Calculations on the N-N pair (N_Ge–N_Ge) in Ge (germanium) (experimental lattice constants, q = 0) with r2SCAN yield a Bader charge of Ge (mean over 6 atoms 2.9 Å from the defect's centre) of 0.51 e, a Bader charge of Ge (mean over 2 atoms 4.0 Å from the defect's centre) of -0.01 e and a Bader charge of Ge (mean over 6 atoms 5.1 Å from the defect's centre) of -0.02 e.